Task: estimate the DFT-PBE result for a sheet of MoReTe4.
Answer: density of states within about 0.2 eV of the Fermi level 0.357 states/eV per atom

Q: What does DFT-PBE give for TiTaN [Cmmm]?
A: The density of states within about 0.2 eV of the Fermi level is 0.554 states/eV per atom.

Q: What does BLYP give for Pb2SnTiO6 [P4/mmm]?
A: The volume is 14 Å³/atom.

Task: estimate the DFT-PBE result for HfSi7C8 [P3m1].
Answer: volume 11 Å³/atom

Task: estimate the MS2 result for InGaAl2AsP2Sb [Pm] (+1.5% shear strain between [001] and [010]).
Answer: hole mass (harmonic mean over directions) 0.230 m_e

Q: What does DFT (LDA) give for ScTaGa2As2 [F222]?
A: The volume is 16 Å³/atom.

Task: estimate the MACE-MPA-0 (machine-learned potential) result for HfZr3N4 [Cmmm].
Answer: bulk modulus 257 GPa

Q: What does DFT-PBEsol give for rutile-type ZrO2 [P42/mnm] (remark: doubtful: it includes the strain energy of another functional's geometry)?
A: The formation energy is -3.5 eV/atom.
In the lab, ZrO2 (α, P21/c) shows a formation enthalpy of -1094 kJ/mol, or -3.7799 eV/atom (298 K).